Computed values

At the DFT (LDA) level, Zr₂TiSnTe₈ [P2/m] shows a density of states within about 0.4 eV of the Fermi level of 0.449 states/eV per atom.
At the PET-OMAD-S (machine-learned potential) level, a neutral Ga-on-B antisite defect (site 1 of 5) in Ga₂B₅P₆Sb [R3m] (42-atom cell, from the pure elements) shows a formation energy of -0.08 eV.
At the AM05 level, a Ru₃Ga₂Al(100) slab [Cmmm] (8.4 Å film) shows a density of states within about 0.2 eV of the Fermi level of 0.989 states/eV per atom.
According to DFT-HSE06, AgZnPS₂O₂ [C2] has an electron effective mass of 0.33 m_e.
At the DFT-r2SCAN level, a neutral Sn-on-Ge antisite defect (site 1 of 2) in ordered La₄Ge₂.₅Sn₀.₅ [I4̄] (28-atom cell) shows a density of states within about 0.4 eV of the Fermi level of 0.416 states/eV per atom.
According to DFT-r2SCAN, ScMo₂Al₄ [I4/mmm] has a formation energy of -0.41 eV/atom.
According to DFT-r2SCAN, Hf₃Mn₂Ag [P4/mmm] has a density of states within about 0.2 eV of the Fermi level of 0.648 states/eV per atom.
According to DFT-r2SCAN, Ca2Pt3Sn [R-3m] has a density of states within about 0.4 eV of the Fermi level of 0.419 states/eV per atom.
According to DFT-r2SCAN, Co replacing Ni in Ti₂Ni₂Zn₃ [R3̄m] (1 in 8) has a density of states within about 0.4 eV of the Fermi level of 0.456 states/eV per atom.
At the DFT-PBEsol level, BaCa₂Mg₂Sn₂ [R3̄m] shows an elastic constant C33 of 52.31 GPa, an elastic constant C44 of 25.32 GPa, a Poisson's ratio (Hill average) of 0.203, a longitudinal speed of sound in a polycrystal of 4.054 km/s, a transverse speed of sound in a polycrystal of 2.475 km/s and an elastic Debye temperature of 261.7 K.
At the DFT-r2SCAN level, Mo substituting for V in A15 V3Pd [Pm-3n] (1 in 24) shows a density of states within about 0.4 eV of the Fermi level of 1.261 states/eV per atom.
At the DFT-PBEsol level, a neutral As vacancy (site 3 of 4) in Ga2AlPAs2 [P3m1] (48-atom cell) (remark: doubtful: the moment doesn't fit the electron count, so bands are partly filled on this k-mesh) shows a net spin moment of the cell of 0.778 μB and a largest spin moment on one atom of 0.071 μB.